DFT (PBEsol) predicts that a Pd-for-Cd substitution (Pd_Cd) in zinc-blende cadmium sulfide (space group F-43m) (1 in 16) has a net spin moment of the cell of 2 μB and a largest spin moment on one atom of 0.792 μB. HSEsol+SOC predicts that Ga3ZnZr2 (space group R-3m) has a density of states within about 0.4 eV of the Fermi level of 0.382 states/eV per atom. r2SCAN meta-GGA gives NiLaGeN (space group P4/nmm) a formation energy of -0.97 eV per atom. HSE12+SOC predicts that the (110) surface of Ti2TaGe (space group P4/mmm) (4.7 Å film) (remark: doubtful: it includes the strain energy of another functional's geometry) has a surface energy of 2.06 J/m². r2SCAN meta-GGA gives Cu2ZnSnS2Te2 (space group Fmm2) a lattice constant a of 8.077 Å, a lattice constant b of 8.234 Å, a lattice constant c of 11.55 Å, a density of 5.449 g/cm³, a mean distance to the nearest neighbour of 2.418 Å and a mean distance from S to its 4 nearest neighbours of 2.388 Å. rMGGAC gives ordered MgS0.8Te0.2 (space group I4/m) a calculated band gap of 3.16 eV. PET-OMat-S (machine-learned potential) gives a neutral vacant Ta site (Va_Ta) (site 4 of 5) in VTa5CN5 (space group P3m1) (48-atom cell, from the pure elements) a formation energy of 4.41 eV. TASK predicts that AlNiP (space group F-43m) has a density of states within about 0.2 eV of the Fermi level of 0.092 states/eV per atom.